Q: What does harmonic transition-state theory on r2SCAN+rVV10//rev-vdW-DF2 give for the dissociation of adsorbed CH2C(CH)O into adsorbed CH2C(C)O and H on Ru(0001) (remark: the same calculation in rev-vdW-DF2 missed its lab check on barriers)?
A: The log10 of the forward rate constant in s⁻¹ (200 °C) is 10.3, the log10 of the forward rate constant in s⁻¹ (300 °C) is 10.8, the log10 of the forward rate constant in s⁻¹ (400 °C) is 11.2 and the log10 of the backward rate constant in s⁻¹ (300 °C, per site at unit coverages) is 7.2.

Task: estimate the harmonic transition-state theory on r2SCAN+rVV10//rev-vdW-DF2 result for the reaction Zn(N(CH3)2)* → Zn* + N(CH3)2* on Mo(110) (remark: the same calculation in rev-vdW-DF2 missed its lab check on barriers; the saddle has no imaginary mode on a rigid slab; the barrier may be too low, as DFT didn't follow the whole path).
Answer: log10 of the forward rate constant in s⁻¹ (200 °C) 12.0, log10 of the forward rate constant in s⁻¹ (300 °C) 12.2, log10 of the forward rate constant in s⁻¹ (400 °C) 12.4 and log10 of the backward rate constant in s⁻¹ (300 °C, per site at unit coverages) 7.5

Q: What does harmonic transition-state theory on optB88-vdW//rev-vdW-DF2 give for the dissociation of adsorbed C2H4 into adsorbed CH2CH and H on Rh(211) (remark: the same calculation in rev-vdW-DF2 missed its lab check on barriers)?
A: The log10 of the forward rate constant in s⁻¹ (200 °C) is 8.8, the log10 of the forward rate constant in s⁻¹ (300 °C) is 9.6, the log10 of the forward rate constant in s⁻¹ (400 °C) is 10.1, the log10 of the backward rate constant in s⁻¹ (300 °C, per site at unit coverages) is 8.8 and the log10 of the reaction probability per collision from the gas (300 °C) is 0.0.

Task: estimate the harmonic transition-state theory on rev-vdW-DF2 result for the reaction Ir(EtCp)(cod)* → Ir(cod)* + (EtCp)* on Ir(111) (cod: 1,5-cyclooctadiene) (remark: this method missed its lab check on barriers; the saddle is mainly another motion than the bond's breaking).
Answer: log10 of the forward rate constant in s⁻¹ (200 °C) 4.4, log10 of the forward rate constant in s⁻¹ (300 °C) 6.0, log10 of the forward rate constant in s⁻¹ (400 °C) 7.1, log10 of the backward rate constant in s⁻¹ (300 °C, per site at unit coverages) -19.0 and log10 of the reaction probability per collision from the gas (300 °C) -0.9